{"compound": "a-Al2O3 with an OH site density of 7.2 sites/nm²", "system": "reaction CHO2* + H* → HCOOH at a full inhibitor layer of HCOOH (bound by HCOOH + OH* → CHO2* + H2O; 4.5 per nm²), supercell area of 1.11 nm²", "method": "optB88-vdW//r²SCAN+rVV10", "remark": "r2SCAN+rVV10 missed its lab check on layers' densities and losses; one patch of a glass that a learned potential made; other bonds change too; the slab has a lower form", "barrier height [eV]": 1.01, "reaction energy with products adsorbed [eV]": 0.90, "ΔE_rxn (separated products) [eV]": 1.43, "ΔE_des (gaseous product) [eV]": 0.53}
{"compound": "Ru(0001) clean surface", "system": "reaction BH3 → BH2* + H* (dissociative adsorption), surface supercell of 1.01 nm²", "method": "r²SCAN+rVV10", "remark": "this method missed its lab check on barriers", "energy barrier measured from the adsorbed state [eV]": 0.29, "transition-state energy relative to the separated reactants [eV]": -3.00, "activation energy of the reverse reaction [eV]": 0.22}
{"compound": "otherwise clean Si(001)-2×1", "system": "reaction I* + H* → HI(g) (recombinative desorption) at the two atoms of one dimer (Ge-I and Ge-H), 2.36 nm² cell", "method": "rev-vdW-DF2//r²SCAN+rVV10", "remark": "r2SCAN+rVV10 missed its lab check on barriers", "forward activation energy [eV]": 1.48, "E_b,rev referenced to the adsorbed products [eV]": 0.03, "effective energy barrier including the desorption step (largest climb from any state to any later state) [eV]": 1.98}
{"compound": "uncovered monoclinic HfO2(-111)", "system": "reaction ZrCl4 → ZrCl3* + Cl* (dissociative adsorption), surface supercell of 1.31 nm²", "method": "rev-vdW-DF2//r²SCAN+rVV10", "remark": "r2SCAN+rVV10 missed its lab check on barriers", "energy barrier measured from the adsorbed state [eV]": 0.45, "transition-state energy relative to the separated reactants [eV]": -2.44, "activation energy of the reverse reaction [eV]": 0.18}
{"compound": "Cl-passivated Si(100)-2×1 with each dimer atom bonded to one Cl", "system": "reaction GeCl4 → GeCl3* + Cl* (opening one of the surface's Si-Si bonds), supercell area of 1.18 nm²", "method": "r²SCAN+rVV10", "remark": "this method missed its lab check on barriers; a higher saddle may lie on the way; its electronic state is in doubt; the saddle covers only part of the step", "reaction barrier from the adsorbed state [eV]": 2.18, "transition-state energy relative to the separated reactants [eV]": 1.89}
{"compound": "alpha-cristobalite SiO2 (101) surface, single silanol coverage 4.9 /nm²", "system": "reaction O-H* + BBr3 → O-BBr2* + HBr (first ligand exchange), surface supercell of 1.63 nm²", "method": "RPBE//r²SCAN+rVV10", "remark": "r2SCAN+rVV10 missed its lab check on barriers", "energy barrier measured from the adsorbed state [eV]": 0.52, "transition-state energy relative to the separated reactants [eV]": 0.67, "E_b,rev referenced to the adsorbed products [eV]": 0.94, "effective energy barrier including the desorption step (largest climb from any state to any later state) [eV]": 0.67}
{"compound": "Cu2O(100) with 5.6 bridging OH per nm² (a model of copper's native oxide)", "system": "reaction Ru(acac)2(CO)2 → Ru(acac)2(CO)* + CO (Ru(acac)2(CO)2 = bis(acetylacetonato)dicarbonylruthenium), 1.43 nm² cell", "method": "r²SCAN+rVV10", "remark": "this method missed its lab check on barriers", "reaction barrier from the adsorbed state [eV]": 1.57, "transition-state energy relative to the separated reactants [eV]": 0.43}
{"compound": "a-TiO2 with an OH site density of 4.1 sites/nm²", "system": "reaction RuCp2 → Ru(C5H5)* + C5H5* (RuCp2 = bis(cyclopentadienyl)ruthenium), supercell area of 1.46 nm²", "method": "rev-vdW-DF2//r²SCAN+rVV10", "remark": "r2SCAN+rVV10 missed its lab check on barriers; a higher saddle may lie on the way; one patch of a glass that a learned potential made; the saddle covers only part of the step", "reaction barrier from the adsorbed state [eV]": 2.40, "transition-state energy relative to the separated reactants [eV]": 1.47}
{"compound": "Ge(001)-(2×1) with no spectator adsorbates around the reaction site", "system": "reaction SnCl3* → SnCl2* + Cl* (decomposition of an adsorbed fragment; the group's Cl moves to a surface Ge atom that is bonded to its site, and its Sn atom bonds to a surface Ge atom that is bonded to its site) at neighbouring atoms of two dimers in one row (Ge-SnCl3 and Ge-Cl), surface supercell of 2.56 nm²", "method": "rev-vdW-DF2//r²SCAN+rVV10", "remark": "r2SCAN+rVV10 missed its lab check on barriers; the initial surface has a lower form; the reference surface relaxed to a lower form; the saddle covers only part of the step; the saddle may be that of another motion; the surface rearranged as it relaxed", "forward activation energy [eV]": 0.06}
{"compound": "β-Si3N4(0001) with 6.0 NH2 and 6.0 NH per nm²", "system": "reaction Mo(CO)6 → Mo(CO)5* + CO (neutral ligand's displacement), 1.50 nm² cell", "method": "RPBE//r²SCAN+rVV10", "remark": "not checked against measurements", "energy barrier measured from the adsorbed state [eV]": 1.73, "transition-state energy relative to the separated reactants [eV]": 1.98, "E_b,rev referenced to the adsorbed products [eV]": 0.68, "effective energy barrier including the desorption step (largest climb from any state to any later state) [eV]": 1.98}
{"compound": "α-MoO3 (010), clean surface", "system": "ligand transfer O* + COCl2 → O-COCl* + Cl*, which hands Cl to a top Mo atom (originally bonded to 6 O), cell area 1.29 nm²", "method": "rev-vdW-DF2//r²SCAN+rVV10", "remark": "not checked against measurements; the slab may be too thin", "energy barrier from the adsorbed state [eV]": 1.66, "transition-state energy relative to the separated reactants [eV]": 1.41, "activation energy of the reverse reaction [eV]": 0.92, "maximum energy climb along the reaction path, from any state to a later one [eV]": 1.66}
{"compound": "H-covered InN(0001)-(2×2) surface with N adatoms", "system": "reaction H* + H* → H2(g) (recombinative desorption) at an adatom and the nearest rest atom (N-H and In-H), surface supercell of 1.30 nm²", "method": "r²SCAN+rVV10", "remark": "this method missed its lab check on barriers", "forward activation energy [eV]": 2.79, "E_b,rev referenced to the adsorbed products [eV]": 0.25}
{"compound": "adsorbate-free GaN(10-10)", "system": "reaction Zn (adatom) + Ga (top layer) → Zn (top layer) + Ga (adatom) (an adatom's exchange into the top layer), surface supercell of 1.32 nm²", "method": "RPBE//r²SCAN+rVV10", "remark": "not checked against measurements", "forward activation energy [eV]": 1.22, "activation energy of the reverse reaction [eV]": 1.37}
{"compound": "bare W(110)", "system": "reaction Ta(NtBu)(NMe2)3 → Ta(NMe2)3* + NtBu* (Ta(NtBu)(NMe2)3 = (tert-butylimido)tris(dimethylamido)tantalum), 1.13 nm² cell", "method": "rev-vdW-DF2//r²SCAN+rVV10", "remark": "r2SCAN+rVV10 missed its lab check on barriers; crowded by its periodic images", "reaction barrier from the adsorbed state [eV]": 0.78, "transition-state energy relative to the separated reactants [eV]": -3.21}
{"compound": "clean Si(001)-2×1 with one Ga atom at the nearest top-layer site of the same type, not bonded to the site", "system": "reaction SiH4(g) → SiH3* + H* (dissociative adsorption) at the two atoms of one dimer (bare Si and bare Si), surface supercell of 2.36 nm²", "method": "r²SCAN+rVV10", "remark": "this method missed its lab check on barriers", "energy barrier measured from the adsorbed state [eV]": 0.34, "transition-state energy relative to the separated reactants [eV]": -0.10, "activation energy of the reverse reaction [eV]": 2.18, "overall barrier height, largest energy difference between any state and a later, higher one [eV]": 0.34}
{"compound": "H-covered Si0.75Ge0.25(001)-(2×1) under −1.0% epitaxial strain, commensurate with Si", "system": "reaction GeH4(g) + H* → GeH3* + H2(g) (exchange with a surface group; the molecule's Ge atom gives one of its own H atoms to the leaving group, and takes the surface's) at a surface Si atom, surface supercell of 2.36 nm²", "method": "RPBE//r²SCAN+rVV10", "remark": "not checked against measurements; a higher saddle may lie on the way; one random arrangement of the alloy; other bonds change too", "energy barrier measured from the adsorbed state [eV]": 2.04, "transition-state energy relative to the separated reactants [eV]": 2.24, "E_b,rev referenced to the adsorbed products [eV]": 2.28, "effective energy barrier including the desorption step (largest climb from any state to any later state) [eV]": 2.24}
{"compound": "model Ru native oxide: disordered RuO2 overlayer on Ru(0001), 3.8 OH per nm²", "system": "reaction Ru(tmm)(CO)3 → C7H5O3Ru* + H* (by C-H scission; Ru(tmm)(CO)3 = tricarbonyl(trimethylenemethane)ruthenium), supercell area of 1.57 nm²", "method": "optB88-vdW//r²SCAN+rVV10", "remark": "r2SCAN+rVV10 missed its lab check on barriers; includes a change of the surface's moments; its electronic state is in doubt; one patch of a glass that a learned potential made; the adsorbed molecule has a nearly broken bond", "reaction barrier from the adsorbed state [eV]": 1.26}
{"compound": "clean C54-TiSi2(001)", "system": "reaction HfCp2Me2 → Hf(C5H5)Me2* + C5H5* (HfCp2Me2 = bis(cyclopentadienyl)dimethylhafnium), supercell area of 1.57 nm²", "method": "RPBE//r²SCAN+rVV10", "remark": "r2SCAN+rVV10 missed its lab check on barriers; a lower, reacted state exists; other bonds change too; the saddle may be that of another motion; the slab has a lower form", "reaction barrier from the adsorbed state [eV]": 1.00}
{"compound": "hydrogenated amorphous silicon carbonitride (SiCN:H) with 21% H (modelled as Si46N32C26H28)", "system": "reaction Si-N + NH3 → Si-NH2 + H-N of one molecule with one Si-N bond, at one 1.86 Å bond picked as typical, with the attacked Si bonded to 2 N and 2 C, and the leaving N to 3 Si at angles of 117° and 128° to the bond", "method": "r²SCAN+rVV10", "remark": "barely checked against measurements; the glass is a bond-switching model; other bonds change too; this glass's gap and easiest reactions may be those of defects; probably about 0.2 eV too low, to judge by coupled cluster on molecules; a higher saddle may lie on the way", "reaction barrier measured from the molecule's most stable state beside the bond [eV]": 3.14}
{"compound": "amorphous silicon oxycarbide with 9% C and no H (modelled as Si42C10O64)", "system": "reaction Si-C + H2O → Si-OH + H-C of one molecule with one Si-C bond, at one 1.98 Å bond picked for a low product, with the attacked Si bonded to 3 O and 1 C, and the leaving C to 4 Si at angles of 108°, 108° and 120° to the bond", "method": "r²SCAN on r²SCAN+rVV10 geometries", "remark": "barely checked against measurements; the glass is a bond-switching model; other bonds change too; probably about 0.2 eV too low, to judge by coupled cluster on molecules; the highest of 3 saddles; includes the molecule's move from another atom, where it may react more easily; a higher saddle may lie on the way", "reaction barrier measured from the molecule's most stable state beside the bond [eV]": 1.32}